crystal  symmetry  case  theory  remark  result
HfNb$_{2}$O$_{9}$Sr$_{3}$  #123  -  rMS-RPBEl  -  density of states N(E) averaged over approximately E$_{F}$ ± 0.4 eV 0.171 states/eV per atom
Ti5MnIr6  P2/m  -  GGA-PBEsol  not the ground state  density of states N(E) averaged over approximately E$_{F}$ ± 0.4 eV 0.782 states/eV per atom; spin polarisation in the vicinity of the Fermi level -12.58 %; largest local magnetic moment (spin contribution) 3.238 Bohr magnetons
Al$_{6}$CuRu$_{3}$  #38  neutral vacancy on the Al sublattice (site 2 of 6), 30-atom cell  HSE  -  density of states N(E) averaged over approximately E$_{F}$ ± 0.4 eV 0.272 states/eV per atom
NiAlS2  I-42d  -  r2SCAN+SOC  doubtful: the cell's symmetry or starting geometry may have kept it from a lower structure  density of states N(E) averaged over approximately E$_{F}$ ± 0.4 eV 0.441 states/eV per atom; largest local magnetic moment (spin contribution) 0.862 Bohr magnetons
Ba$_{4}$In$_{2}$O  #11  neutral antisite In on the Ba sublattice (site 1 of 3), 28-atom cell  r2SCAN+D3(BJ)  -  density of states N(E) averaged over approximately E$_{F}$ ± 0.4 eV 0.685 states/eV per atom
In$_{3}$Pd$_{2}$  #164  substitutional Sn on the Pd site, 1 in 12  GGA-PBEsol  doubtful  density of states N(E) averaged over approximately E$_{F}$ ± 0.4 eV 0.261 states/eV per atom
AlIr$_{4}$La$_{2}$Sn$_{3}$  #115  -  BEEF-vdW  -  density of states N(E) averaged over approximately E$_{F}$ ± 0.4 eV 0.631 states/eV per atom
C15 NbCo2  Fd-3m  -  rMS-RPBEl  -  density of states N(E) averaged over approximately E$_{F}$ ± 0.4 eV 1.437 states/eV per atom
Pt$_{2}$SiSr  #153  substitutional Ca on the Sr site, 1 in 9  r²SCAN  -  density of states N(E) averaged over approximately E$_{F}$ ± 0.4 eV 0.359 states/eV per atom
Ba$_{7}$Bi$_{3}$O$_{2}$  #139  neutral N in an interstitial position, 24-atom cell  HSE  -  density of states N(E) averaged over approximately E$_{F}$ ± 0.4 eV 0.274 states/eV per atom
AlLa$_{5}$Pd$_{2}$  #69  -  GGA-PBEsol  -  density of states N(E) averaged over approximately E$_{F}$ ± 0.4 eV 1.180 states/eV per atom
Ni3Sn-type InTi$_{3}$  -  -  GGA-PBEsol  -  density of states N(E) averaged over approximately E$_{F}$ ± 0.4 eV 1.241 states/eV per atom